orthorhombic BaB2Se6 (Cmce)
functional: PBE
mass per unit volume: 4.42 g/cc
energy relative to competing phases: 3 meV atom⁻¹
E_coh: 3.93 eV atom⁻¹

hexagonal magnesium iron phosphide (MgFeP) (P-62m)
functional: r2SCAN
mass per unit volume: 4.35 g/cc
energy relative to competing phases: 159 meV atom⁻¹
E_coh: 3.67 eV atom⁻¹